Simulation summary

regular Al-O bond near the interface of amorphous Al2O3 on monolayer WSe2, 1.8 Å into the amorphous Al2O3 from interface 1, total charge 0, reaction: among the atoms of Al-O + H2, a step that breaks Al-O and H-H and forms Al-H, Al-O and O-H
functional: r2SCAN+rVV10
remark: one path at one site in one model; a more direct path may be much lower; not checked against measurements
energy of the transition state relative to the neutral site alone and H2 in the gas: 2.01 eV

non-defective Hf-O bond near the HfO2-on-GaAs(110) interface, 1.8 Å into the amorphous HfO2 from interface 1, the upper (110) face of GaAs against HfO2, total charge 0, reaction: Hf-O + H2 → Hf-H + H-O
functional: HISS
remark: one path at one site in one model; not checked against measurements
energy of the transition state relative to the neutral site alone and H2 in the gas: 1.67 eV

non-defective Hf-O bond near the HfO2-on-GaN(0001) interface, 1.4 Å into the amorphous HfO2 from interface 1, the Ga face, (0001), of GaN against HfO2, total charge 0, reaction: among the atoms of Hf-O + H2, a step that breaks H-H and forms O-H, Hf-H and Hf-H
functional: HSE06 hybrid DFT
remark: one path at one site in one model; a more direct path may be much lower; not checked against measurements
energy of the transition state relative to the neutral site alone and H2 in the gas: 2.20 eV